Calculations on CaY2O4 (Fd-3m, No. 227) with HSE06 with spin-orbit coupling yield a minimum direct gap minus fundamental gap from HSE06 with spin-orbit coupling of 0.11 eV and an E_g(HSE06) − E_g(HSE06+SOC) of 0.00 eV. With HSE06 with spin-orbit coupling, we obtain for zinc-blende gallium antimonide a minimum direct gap minus fundamental gap from HSE06 with spin-orbit coupling of 0.00 eV and an E_g(HSE06) − E_g(HSE06+SOC) of 0.24 eV. Calculations on Zr3Pd4Sb4 (I-42m, No. 121) with HSE06 with spin-orbit coupling yield a minimum direct gap minus fundamental gap from HSE06 with spin-orbit coupling of 0.41 eV and an E_g(HSE06) − E_g(HSE06+SOC) of 0.04 eV. Calculations on LiCu2TaSe4 (P-42m, No. 111) with HSE06 with spin-orbit coupling yield a minimum direct gap minus fundamental gap from HSE06 with spin-orbit coupling of 0.46 eV and an E_g(HSE06) − E_g(HSE06+SOC) of 0.02 eV. With HSE06 with spin-orbit coupling, we obtain for AcBi3S6 (P21/m, No. 11) a minimum direct gap minus fundamental gap from HSE06 with spin-orbit coupling of 0.05 eV and an E_g(HSE06) − E_g(HSE06+SOC) of 0.62 eV. With HSE06 with spin-orbit coupling, we obtain for Ca4Bi2O (I4/mmm, No. 139) a minimum direct gap minus fundamental gap from HSE06 with spin-orbit coupling of 0.34 eV and an E_g(HSE06) − E_g(HSE06+SOC) of 0.57 eV. With HSE06 with spin-orbit coupling, we obtain for olivine-type CaYGaO4 a minimum direct gap minus fundamental gap from HSE06 with spin-orbit coupling of 0.00 eV and an E_g(HSE06) − E_g(HSE06+SOC) of 0.02 eV. With HSE06 with spin-orbit coupling, we obtain for BaCa2O3 (P-3m1) a minimum direct gap minus fundamental gap from HSE06 with spin-orbit coupling of 0.20 eV and an E_g(HSE06) − E_g(HSE06+SOC) of 0.01 eV. With HSE06 with spin-orbit coupling, we obtain for Tl2SnAs2S6 (P-3, No. 147) a minimum direct gap minus fundamental gap from HSE06 with spin-orbit coupling of 0.13 eV and an E_g(HSE06) − E_g(HSE06+SOC) of 0.03 eV. With HSE06 with spin-orbit coupling, we obtain for CaNbO4 (P21/c, No. 14) a minimum direct gap minus fundamental gap from HSE06 with spin-orbit coupling of 0.00 eV and an E_g(HSE06) − E_g(HSE06+SOC) of 0.01 eV. With HSE06 with spin-orbit coupling, we obtain for CaAgAs (P-62m, No. 189) a minimum direct gap minus fundamental gap from HSE06 with spin-orbit coupling of 0.01 eV and an E_g(HSE06) − E_g(HSE06+SOC) of -0.06 eV. Calculations on Tl2SnAs2Se6 (P-3, No. 147) with HSE06 with spin-orbit coupling yield a minimum direct gap minus fundamental gap from HSE06 with spin-orbit coupling of 0.24 eV and an E_g(HSE06) − E_g(HSE06+SOC) of 0.03 eV. With HSE06 with spin-orbit coupling, we obtain for sulvanite-type Cu3TaSe4 (P-43m) a minimum direct gap minus fundamental gap from HSE06 with spin-orbit coupling of 0.58 eV and an E_g(HSE06) − E_g(HSE06+SOC) of 0.05 eV.